According to r²SCAN+rVV10, Pt2ThSe4 [No. 88] has a formation enthalpy of -1.02 eV/atom.